Calculated properties

We ran GFN1-xTB (tight binding) on nevskite (BiSe) (space group P-3m1) (-1.5% biaxial strain in the (0001) plane) and found that its energy relative to the unstrained cell is 2.777 meV/atom and its mean in-plane stress, positive in tension is -1.101 GPa.